DFT results

Calculations on the reaction [C5H4N]* + Hf(NMe2)4 → NMe2* + [C5H4N]Hf(NMe2)3* (Hf(NMe2)4 = tetrakis(dimethylamido)hafnium) at a full inhibitor layer of pyridine (bound by pyridine → C5H4N* + ½ H2; 4.7 per nm²) on clean tungsten (110) surface (A = 1.48 nm², P = 10 Pa) with transition-state theory on r2SCAN+rVV10 (remark: not checked against measurements; from a constrained structure, not a true saddle; the final products' energy is unknown; with estimated vibrations) yield a log10 of the net rate per site in s⁻¹, ignoring competing reactions (150 °C) of -47.6, a log10 of the net rate per site in s⁻¹, ignoring competing reactions (250 °C) of -39.8 and a log10 of the net rate per site in s⁻¹, ignoring competing reactions (350 °C) of -34.5.

With harmonic transition-state theory on optB88-vdW//rev-vdW-DF2, we obtain for the reaction Ir(EtCp)(cod)* + O* → Ir(EtCp)* + cyclo[CH(O)CH2CH2CHCHCH2CH2CH]* on Ir(111) (cod: 1,5-cyclooctadiene) (remark: the same calculation in rev-vdW-DF2 missed its lab check on barriers; the path may rise further; only an estimate, as no saddle converged) a log10 of the forward rate constant in s⁻¹ (200 °C, per site at unit coverages) of 9.2, a log10 of the forward rate constant in s⁻¹ (300 °C, per site at unit coverages) of 9.6, a log10 of the forward rate constant in s⁻¹ (400 °C, per site at unit coverages) of 9.9 and a log10 of the backward rate constant in s⁻¹ (300 °C, per site at unit coverages) of -5.9.

Calculations on V_O in amorphous In-Ga-Zn-O (In:Ga:Zn = 1:4:1 at. ratio) (174-atom supercell, sample 7) with HSE06 hybrid DFT (remark: a learned potential made the glass; not checked against measurements) yield a long-range migration barrier from the deepest site (charge +2) of 1.65 eV.

With HSE06 on r2SCAN+rVV10 geometries, we obtain for (Ga,Sc):Hf$_{0.5}$Zr$_{0.5}$O$_2$, tetragonal P42/nmc, 3.12% Ga plus 3.12% Sc cation-site substitution with compensating vacancies on 1.56% of O sites (no applied stress, one SQS realization with cell contents Hf$_{15}$Zr$_{15}$GaScO$_{63}$) (remark: the same calculation in r2SCAN+rVV10 missed its lab check) an energy relative to the polar Pca21 phase of 24.3 meV per formula unit.

With binary-encounter-Bethe (BEB) theory on Hartree-Fock orbitals with an ωB97M-V threshold, we obtain for gaseous PH (name: phosphorus monohydride) (remark: not checked against measurements) a peak total electron-impact ionization cross section of 4.38 Å² and an electron energy at the peak of the ionization cross section of 55 eV.

Calculations on an O vacancy near the interface of amorphous SiO2 on amorphous InGaZnO4 (0.3 Å into the amorphous SiO2 from interface 1) with HSE06 hybrid DFT (remark: one site in one model; shallow levels aren't counted; a nearby site is lower; a lower state of another sort isn't counted) yield a stable charge across the gap of amorphous InGaZnO4 of 2 e.

With BEEF-vdW on rescaled rev-vdW-DF2 geometries, we obtain for subsurface Cl_i beneath Al/Ni-terminated NiAl(110) (areal chlorine concentration 1.4 nm⁻², lowest-energy configuration with the atom 2.15–4.3 Å below the surface) (remark: the same calculation in rev-vdW-DF2 missed its lab check on pure metals) an absorption energy (Cl taken from gaseous HCl minus ½ H2, negative if exothermic) of 5.83 eV and an energy relative to Cl on the surface of 6.76 eV.

Calculations on the reaction MoHCp(CO)3(g) + 5 HCOOH(g) → Mo(s) + 13 CO(g) + 8 H2(g) with optB88-vdW//rev-vdW-DF2 (remark: this method missed its lab check, putting depositions too far uphill) yield an electronic reaction energy of 13.63 eV, a reaction free energy with each gas at 1 bar (200 °C) of 1.47 eV, a reaction free energy with each gas at 1 bar (300 °C) of -0.61 eV and a reaction free energy with each gas at 1 bar (400 °C) of -2.70 eV.